DFT results

[r²SCAN+rVV10] a single Mo adatom on Cu(100) under 3% of biaxial tension: shortest distance to an Cu atom at the transition state of the lowest-barrier hop = 2.49 angstrom, vertical distance above the clean surface's outermost atom at the saddle of the minimum-barrier hop = 1.96 angstrom, Bader charge at the saddle point of the lowest-barrier hop = 0.35 e, unsigned Hirshfeld spin moment of the adatom in the transition state for the easiest hop = 4.34 Bohr magnetons